Task: estimate the MS2 result for rhodochrosite (manganese carbonate) (remark: in its own antiferromagnetic order).
Answer: net magnetization 0.00 μB/atom

Q: What does SCAN give for hübnerite (manganese tungstate) (remark: in its own antiferromagnetic order)?
A: The net magnetization is 0.00 μB/atom.

Q: What does vdW-DF3-opt2 give for titanium oxybromide (TiOBr) (Pmmn)?
A: The net magnetization is 0.00 μB/atom.

Q: What does revPBE give for HfAu<sub>2</sub> (I4/mmm)?
A: The net magnetization is 0.00 μB/atom.

Task: estimate the DFT-HSE06 result for MnP-type iridium monosilicide.
Answer: net magnetization 0.12 μB/atom

Q: What does optB88-vdW give for infinite-layer LaNiO<sub>2</sub> (remark: in its own antiferromagnetic order)?
A: The net magnetization is 0.00 μB/atom.

Task: estimate the r²SCAN+D3 result for magnesium ferrite (MgFe<sub>2</sub>O<sub>4</sub>) (Imma) (remark: D3 may have made this false).
Answer: net magnetization 0.00 μB/atom
Experimentally, MgFe2O4 (spinel, Fd-3m) has a saturation moment per atom of 0.157 μB (extrapolated to 0 K).

Task: estimate the DFT-HSE06 result for alpha-sodium iridate.
Answer: net magnetization 0.17 μB/atom